Simulation summary

With DFT (LDA), we obtain for an α-In2Se3-type monolayer of Ga2Se3 (in a form with sixfold metals and the middle anion centred (AbCaB), on its own relaxed lattice) (remark: not checked against measurements; the gap closes away from the polar form, so it's sensitive to the k-mesh) an energy relative to the polar form of 279.76 meV per 5-atom cell.